First-principles data

At the DFT-HSE06 level, YLuS2Te [C2] (remark: doubtful: it includes the strain energy of another functional's geometry) shows a mixing energy relative to Lu2S2Te and Y2S2Te in the Immm structure of 1.129 meV per atom.

At the DFT-PBEsol level, a neutral missing Cl atom in hexagonal Ca2NCl [P63/mmc, no. 194] (32-atom host supercell, chemical potentials taken from the elemental phases) shows a formation energy of 4.54 eV.

At the DFT-PBEsol level, the (1 0 1) tetragonal Pd3Al surface [I4/mcm, no. 140] (slab thickness = 8.9 Å) shows a vacuum work function of 4.92 eV.

At the DFT-r2SCAN level, the (0 1 0) wurtz-stannite Li2CdGeS4 surface (slab thickness = 13.6 Å) shows an ionization potential of 6.29 eV.

According to DFT-r2SCAN, tetragonal NbMoN [P4/nmm, no. 129] has a mean atomic volume of 12.4 Å³ per atom.

At the DFT-PBEsol level, a Bi-on-As substitution (site 3 of 5) in monoclinic Ga6PAs5 [Pm, no. 6] (1/10 substitution) shows a substitution energy of 1.28 eV.

At the DFT-r2SCAN level, rhombohedral Co3CSn [R-3m, no. 166] shows a density of 9.104 g/cc, an average nearest-neighbour interatomic distance of 2.072 angstrom and an average bond length from C to its 6 closest atoms of 1.914 angstrom.

According to r²SCAN+rVV10, a neutral Cu antisite on the Co site in trigonal IrCoCu2Al6 [P3m1, no. 156] (40-atom host supercell, chemical potentials taken from the elemental phases) (remark: doubtful: it includes the strain energy of another functional's geometry) has a formation energy of 0.36 eV.